Simulation summary

V5S4 (space group I4/m); HSEsol; electronic density of states near the Fermi level (within about 0.4 eV) 0.365 states/eV per atom
La2Pd4ZnAl3 (space group C222), Ge substituting for Al (4-fold site), 1 in 9; PBEsol; electronic density of states near the Fermi level (within about 0.4 eV) 0.652 states/eV per atom
δ′-NbN (space group P63/mmc), Hf substituting for Nb, 1 in 18; r²SCAN+rVV10; electronic density of states near the Fermi level (within about 0.4 eV) 0.227 states/eV per atom
MnFe₃Se₄ (space group P4̄2m), point defect In_Mn, sublattice concentration 1/4; rev-vdW-DF2; electronic density of states near the Fermi level (within about 0.4 eV) 0.941 states/eV per atom; electron spin polarization in an energy window around EF -25.71 %; total spin moment per cell 3.412 Bohr magnetons; maximum atom-resolved spin moment 2.492 Bohr magnetons
RhCu₅ (space group Cmmm), neutral point defect V_Rh, supercell of 36 atoms; HSE06; electronic density of states near the Fermi level (within about 0.4 eV) 0.281 states/eV per atom
CrAl₃ (space group I4/mmm), point defect Sb_Cr, sublattice concentration 1/8; HSE06; electronic density of states near the Fermi level (within about 0.4 eV) 0.263 states/eV per atom; electron spin polarization in an energy window around EF -4.11 %; total spin moment per cell 3.549 Bohr magnetons; maximum atom-resolved spin moment 3.582 Bohr magnetons
Hf₂Ta₅NbC₈ (space group R3m); MS-B86bl; electronic density of states near the Fermi level (within about 0.4 eV) 0.276 states/eV per atom
SrZnSi (space group P63/mmc), Ge substituting for Si, 1 in 8; PBEsol; electronic density of states near the Fermi level (within about 0.4 eV) 0.294 states/eV per atom
BaSrPd₂Pb₆ (space group Amm2); r²SCAN+SOC; electronic density of states near the Fermi level (within about 0.4 eV) 0.358 states/eV per atom
InSnBi (space group P3m1); LDA; electronic density of states near the Fermi level (within about 0.4 eV) 0.533 states/eV per atom
Y₂Ga₃Al₃ (space group R3̄m), neutral point defect Y_Ga, supercell of 32 atoms; PBEsol; electronic density of states near the Fermi level (within about 0.4 eV) 0.383 states/eV per atom
MnCoAl (space group P4/nmm); HSE06 (remark: doubtful: the cell isn't fully relaxed); electronic density of states near the Fermi level (within about 0.4 eV) 0.332 states/eV per atom; electron spin polarization in an energy window around EF -21.85 %; maximum atom-resolved spin moment 3.621 Bohr magnetons
YPdZnGe2 (space group I-4m2), neutral Zn-on-Pd antisite, 25-atom cell; r2SCAN; electronic density of states near the Fermi level (within about 0.4 eV) 0.251 states/eV per atom
δ1-MoN; MS-B86bl; electronic density of states near the Fermi level (within about 0.4 eV) 0.555 states/eV per atom
B1 CdSe, point defect Hf_Cd, 6.25% Hf-doped; PBEsol; electronic density of states near the Fermi level (within about 0.4 eV) 0.141 states/eV per atom
Nb₅Se₄ (space group I4/m), point defect Au_Nb (12-fold site), sublattice concentration 1/15; LDA; electronic density of states near the Fermi level (within about 0.4 eV) 0.560 states/eV per atom